First-principles data

Q: What does r2SCAN, with independent particles give for orthorhombic Pt1 Sc2 (space group Pnma, No. 62)?
A: The extinction coefficient k of the film at 365 nm is 1.91 and the film refractive index at 365 nm is 2.69.

Q: What does r2SCAN+U give for rhombohedral F6 Hf1 Ni1 (space group R-3, No. 148)?
A: The maximum local magnetic moment is 1.77 μB, the magnetisation μ0M is 0.00 T and the energy by which FM order is favored over the best competing order is -1 meV per magnetic atom.

Task: estimate the r2SCAN result for cubic C4 Hf1 Ta3 (space group Pm-3m, No. 221).
Answer: width of the hyperbolic energy window 0.00 eV, C* (CIE L*C*h) 25, lightness L* 71, a* (CIE 1976 L*a*b*) 13, b* 21.6 and minimum plasma frequency over polarization directions 7.43 eV

Q: What does r2SCAN give for trigonal Sc₂TeO₆ (scandium tellurate) (space group P321, No. 150)?
A: The optical dielectric constant is 4.06, the lowest optical phonon frequency ω_opt(Γ) is 116 cm-1, the wavenumber of the highest vibrational mode at the Brillouin zone center with TO–LO splitting is 795 cm-1, the mean polar phonon frequency is 285 cm-1 and the smallest principal static dielectric constant is 14.3.

Task: estimate the anisotropic Eliashberg theory in r2SCAN result for monoclinic C2 O1 Zr4 (space group C2/m, No. 12).
Answer: r2SCAN superconducting critical temperature from the anisotropic Eliashberg equations 0.2 K

Task: estimate the strained cells' levels (r2SCAN, without spin-orbit coupling) result for tetragonal AgGaGeS₄ (silver gallium germanium sulfide) (space group I-4, No. 82).
Answer: hole deformation potential 1.3 eV

Q: What does r2SCAN+DMFT at 600 K with a fixed double counting, paramagnetic, with an assumed rate for phonons give for Fe2Al3Si (space group Fd-3m) (remark: with mostly assumed scattering)?
A: The DMFT-calculated specific electrical resistance at 600 K is 97 μΩ-cm and the thermoelectric power calculated within DMFT at 600 K is -0.6 μV K⁻¹.

Q: What does r2SCAN give for Hf2NiAl3 (space group R-3m)?
A: The V/N is 16.1 Å³/atom.

Q: What does Boltzmann equation in r2SCAN+rVV10 give for tetragonal Al1 In3 P4 (space group I-42m, No. 121) (temperature: 300)?
A: The average lattice thermal conductivity at 300 K from the Boltzmann transport equation with r2SCAN is 35.28 W/m·K, the 300 K lattice thermal conductivity (LTC) in the lowest-κ direction from r2SCAN Boltzmann transport calculations is 33.59 W/m·K, the lattice thermal conductivity anisotropy ratio κ_max/κ_min at 300 K (BTE, r2SCAN) is 1.08 and the mode-averaged phonon linewidth normalized by frequency at 300 K in r2SCAN with van der Waals corrections is 0.5 %.

Q: What does AMSET without the carriers' screening of phonons (r2SCAN's bands fitted to HSE06's, with spin-orbit coupling) give for orthorhombic Ca5 In2 Sb6 (space group Pbam, No. 55)?
A: The Fröhlich scattering fraction for electrons in the impurity-free crystal at 600 K is 91 %, the n-type power factor anisotropy at 600 K (AMSET, best-axis peak over worst-axis value at the same doping) is 6.2, the n-type PF_max at 600 K (AMSET, best axis) is 18.6 μW/(cm K²), the σ (AMSET, ne = 10¹⁹ cm⁻³, T = 600 K) is 54 S/cm and the μe (n = 10¹⁹ cm⁻³, 600 K, AMSET) is 34 cm²/Vs.

Task: estimate the r2SCAN0, of the electrons alone, at long wavelengths result for Zn3BeTe4 (space group I-42m).
Answer: birefringence Δn 0.007 and refractive index n 2.604

Q: What does r2SCAN, from the Fermi surface give for CaPd4Si3 (space group P4/mmm)?
A: The mean free-carrier plasma frequency ωpl is 4.94 eV.

Q: What does r2SCAN+rVV10, from the Fermi surface give for orthorhombic In1 Sc1 Sn1 (space group Cmcm, No. 63)?
A: The mean free-carrier plasma frequency ωpl is 4.77 eV.

Q: What does r2SCAN give for Na2SrCl4 (space group Cmc21)?
A: The V/N is 25.0 Å³/atom.

Task: estimate the r2SCAN+rVV10 result for a cadmium germanium diphosphide chalcopyrite(110) slab.
Answer: surface energy σ 0.85 J m-2

Task: estimate the linear response in r2SCAN result for orthorhombic Y₃Ge₅.
Answer: electron-phonon interaction constant λ 0.84

Q: What does HSE06 give for monoclinic Cl1 I1 Pt1 Te1 (space group P2₁/m, No. 11)?
A: The calculated minimum direct energy gap is 0.88 eV.

Task: estimate the at 0 K, r2SCAN+rVV10 result for monoclinic Cd1 Mg2 Te3 (space group Cc, No. 9).
Answer: maximum clamped Pockels coefficient r^S 3.65 pm/V, maximum n³r (clamped) 49.1 pm/V and maximum clamped electro-optic figure of merit n³r/ε (ε along the field) 6.03 pm/V

Measurements on HfO2 (phase not stated) find a formation enthalpy of -271.1 kcal/mol (298 K).
Q: What does r2SCAN give for orthorhombic HfO₂ (hafnium(IV) oxide) (space group Pca2₁, No. 29)?
A: The heat of formation is -3.78 eV/atom.

Q: What does HSE06 give for tetragonal Ag1 In2 Sb1 Te2 (space group I-4m2, No. 119)?
A: The HSE06 lattice thermal conductivity in the a direction at 300 K from the phonon BTE is 3.53 W/m·K, the κL along b at 300 K (BTE, HSE06) is 3.53 W/m·K, the κL along c at 300 K (HSE06, phonon BTE) is 2.16 W/m·K, the phonon mean free path at which the normalized cumulative κL reaches 0.5 (BTE with HSE06, T = 300 K) is 75.9 nm, the average lattice thermal conductivity without isotope scattering at 300 K from the Boltzmann transport equation using HSE06 is 3.08 W/m·K and the four-phonon scattering fraction for heat-carrying phonons at 300 K (BTE, HSE06) is 24.4 %.

Q: What does PBEsol, harmonic give for hexagonal Dy1 In1 Ni1 (space group P-62m, No. 189) (element: Ni)?
A: The PBEsol rms displacement of Ni along one axis at 298 K is 0.097 Å.

Q: What does HSE06 give for monoclinic La1 O9 V3 (space group P2₁/m, No. 11)?
A: The net magnetization is 0.00 μB/atom.

Task: estimate the r2SCAN result for a monoclinic O9 Ta3 Y1(101) slab (space group P2₁/m, No. 11).
Answer: valence band maximum below the vacuum level 6.18 eV

Task: estimate the HSE06 result for orthorhombic As₂Se₅ (diarsenic pentaselenide) (space group Fdd2, No. 43).
Answer: calculated E_gap 2.39 eV